Computed values

At the HSE06 (relaxed in HSE06) + transition-state theory with r2SCAN prefactors level, vacant O site in amorphous InGaZnO4 (3 K/ps quench) (168-atom model no. 1) (remark: a learned potential made the glass; not checked against measurements; the highest saddle's energy is only estimated) shows an effective activation energy of defect diffusion, charge state +2, 100 to 400 °C of 1.56 eV and a lg(D0 / cm² s⁻¹), charge state +2, Arrhenius fit over 100–400 °C of -0.3.